InGaSb2 (P3m1) / PET-OMat-S (machine-learned potential) / ΔHf: -0.10 eV/atom
Co2Ni3Si10 (R-3m), +1% uniaxial strain along [0001] / PBEsol / lattice parameter along the a axis: 3.765 Å / cell parameter along the c axis: 46.77 Å / ρ_calc: 4.987 g cm⁻³ / avg. NN distance rNN: 2.294 Å / shortest bond length from Ni to its first coordination sphere: 2.305 Å / largest Ni–ligand distance in the first coordination shell: 2.389 Å
In3PSb2 (I4/mmm), +1.6% uniaxial strain along [100], other dimensions held / revPBE / calculated band gap: 0.00 eV
FeCoNi2 (F-43m) / r2SCAN (remark: doubtful: it includes the strain energy of another functional's geometry) / ΔHf: -0.02 eV/atom
CaLaLi4Ge4 (C2/m) / PET-OMAD-S (machine-learned potential) / lowest zone-center optical phonon frequency (negative if imaginary): 74.63 cm^-1
PbGe3Se4 (Pm), -1.5% biaxial strain in the (001) plane / B3LYP / calculated band gap: 1.45 eV
Sn3Bi2 (Pn-3m) / PET-OMAD-S (machine-learned potential) / mean atomic volume: 37.1 Å³/atom
laffittite (AgHgAsS3), -4.5% biaxial strain in the (001) plane / PET-MAD-S 1.6 (machine-learned potential) / E(ε) − E(0): 18.97 meV per atom / average in-plane stress (tensile positive): -2.897 GPa
NiAs-type zirconium monotelluride (P63/mmc) / optB86b-vdW / electronic DOS in a window of about ±0.2 eV centered on the Fermi energy: 0.343 states/eV per atom / energy difference ΔE with respect to the Pnma phase: 27.61 meV per atom
epsilon-iron monosilicide (P213), at 16 GPa / PBEsol / lowest zone-center optical phonon frequency (negative if imaginary): 225.6 cm^-1
Mo2SSe3, sheet / LDA (remark: doubtful) / IP: 5.55 eV
Bi4Se3Te3 (Pm), +1.5% biaxial strain in the (001) plane, other dimensions held / HSE06 (remark: doubtful: the k-points may have missed a band edge, or a crossing of bands) / calculated band gap: 1.15 eV